crystal  system  method  remark  result
amorphous ternary oxide containing gallium and zinc in a mole ratio of 2 to 1  Ga atom (bonded to 4 O; 3.66 Å from the defect) at an O vacancy (charge 0; the missing O was bonded to 2 Ga and 1 Zn; nearest metals Ga at 1.4 Å, Ga at 1.5 Å, Zn at 2.1 Å, Zn at 3.1 Å and Ga at 3.1 Å)  r²SCAN  such values missed their lab check; a learned potential made the glass  quadrupole coupling C_Q of ⁷¹Ga -13.0 MHz; field-gradient asymmetry η 0.80
amorphous 1:4:1 indium-gallium-zinc oxide  Ga atom (bonded to 6 O; 2.81 Å from the defect) at interstitial H (charge -1; as a hydroxyl; nearest metals Ga at 2.3 Å, Ga at 2.4 Å, Ga at 2.6 Å, Ga at 2.7 Å and Ga at 2.8 Å)  HSE06 on r²SCAN geometries  such values missed their lab check; a learned potential made the glass; metals trap two of the electrons, and in HSE06 such forms are almost never as stable as charge +1; includes a lasting rearrangement of the glass  quadrupole coupling C_Q of ⁷¹Ga 4.8 MHz
amorphous 2:3:1 indium-gallium-zinc oxide  Ga atom (bonded to 4 O; 2.78 Å from the defect) at an O vacancy holding one H (charge -1; as H on metal; the missing O was bonded to 3 In and 1 Ga; nearest metals Ga at 2.0 Å, In at 2.3 Å, In at 2.3 Å, In at 2.4 Å and Ga at 2.8 Å)  HSE06 on r²SCAN geometries  such values missed their lab check; a learned potential made the glass; it may ionize in a larger cell; metals trap two of the electrons, and in HSE06 such forms are almost never as stable as charge +1; includes a lasting rearrangement of the glass  quadrupole coupling C_Q of ⁷¹Ga -12.4 MHz
amorphous ternary oxide containing gallium and zinc in a mole ratio of 1 to 1  Ga atom (bonded to 4 O at 1.83 to 1.86 Å), defect-free quenched configuration #8  r²SCAN  such values missed their lab check; a learned potential made the glass  quadrupole coupling C_Q of ⁷¹Ga 5.9 MHz; field-gradient asymmetry η 0.27
amorphous ternary oxide containing indium and gallium in a mole ratio of 1 to 5  Ga atom (bonded to 4 O at 1.83 to 1.91 Å), defect-free quenched configuration #4  HSE06 on r²SCAN geometries  such values missed their lab check; a learned potential made the glass  quadrupole coupling C_Q of ⁷¹Ga -19.2 MHz
amorphous Ga2O3  Ga atom (bonded to 5 O; to 4 O without the defect; 2.80 Å from the defect) at interstitial H (charge -1; as a hydroxyl; nearest metals Ga at 2.3 Å, Ga at 2.5 Å, Ga at 2.7 Å, Ga at 2.8 Å and Ga at 3.0 Å)  HSE06 on r²SCAN geometries  such values missed their lab check; a learned potential made the glass; metals trap two of the electrons; includes a lasting rearrangement of the glass  quadrupole coupling C_Q of ⁷¹Ga -22.6 MHz
amorphous ternary oxide containing gallium and zinc in a mole ratio of 5 to 1  Ga atom (bonded to 5 O; 3.93 Å from the defect) at interstitial H (charge +1; as a hydroxyl; nearest metals Ga at 2.5 Å, Ga at 2.5 Å, Ga at 2.8 Å, Zn at 3.1 Å and Zn at 3.3 Å)  HSE06 on r²SCAN geometries  such values missed their lab check; a learned potential made the glass  quadrupole coupling C_Q of ⁷¹Ga 20.7 MHz
amorphous In-Ga-Zn oxide (In:Ga:Zn = 1:2:1)  Ga atom (bonded to 4 O; 3.13 Å from the defect) at an O vacancy holding two H (charge 0; as two H on metals; the missing O was bonded to 2 Ga and 1 Zn; nearest metals Ga at 1.7 Å, Zn at 2.6 Å, Ga at 2.6 Å, Ga at 3.1 Å and Ga at 3.1 Å)  LAK on r²SCAN geometries  such values missed their lab check; a learned potential made the glass; includes a lasting rearrangement of the glass  quadrupole coupling C_Q of ⁷¹Ga 8.0 MHz
amorphous ternary oxide containing indium and gallium in a mole ratio of 1 to 2  Ga atom (bonded to 5 O; 3.09 Å from the defect) at an O vacancy holding one H (charge -1; as H on metal; the missing O was bonded to 3 Ga; nearest metals Ga at 2.0 Å, Ga at 2.0 Å, Ga at 2.6 Å, In at 3.2 Å and Ga at 3.3 Å)  HSE06 on r²SCAN geometries  such values missed their lab check; a learned potential made the glass; metals trap two of the electrons, and in HSE06 such forms are almost never as stable as charge +1  quadrupole coupling C_Q of ⁷¹Ga 16.0 MHz
amorphous In-Ga-Zn oxide (In:Ga:Zn = 3:2:1)  Ga atom (bonded to 4 O at 1.83 to 1.89 Å) (the lower in coupling of 2 such), defect-free, quenched sample 8  r²SCAN  such values missed their lab check; a learned potential made the glass  quadrupole coupling C_Q of ⁷¹Ga -18.7 MHz; field-gradient asymmetry η 0.61
amorphous InGaZnO4 quenched at 270 K/ps  Ga atom (bonded to 4 O; 3.39 Å from the defect) at two interstitial H from a split H2 (charge 0; as one H on metal and a hydroxyl; the metals nearest to either H are Zn at 1.7 Å, In at 2.1 Å, Zn at 2.5 Å, Zn at 2.5 Å and In at 2.7 Å)  r²SCAN  such values missed their lab check; a learned potential made the glass  quadrupole coupling C_Q of ⁷¹Ga -16.9 MHz; field-gradient asymmetry η 0.77
amorphous 3:1:1 indium-gallium-zinc oxide  Ga atom (bonded to 5 O at 1.89 to 2.03 Å), defect-free quenched configuration #6  HSE06 on r²SCAN geometries  such values missed their lab check; a learned potential made the glass  quadrupole coupling C_Q of ⁷¹Ga 18.3 MHz
amorphous ternary oxide containing indium and gallium in a mole ratio of 2 to 1  Ga atom (bonded to 4 O; 3.89 Å from the defect) at interstitial H (charge -1; as H on metal; nearest metals In at 1.8 Å, In at 2.0 Å, Ga at 2.4 Å, Ga at 3.3 Å and Ga at 3.6 Å)  r²SCAN  such values missed their lab check; a learned potential made the glass; usually not the lowest form at this charge  quadrupole coupling C_Q of ⁷¹Ga 13.1 MHz; field-gradient asymmetry η 0.49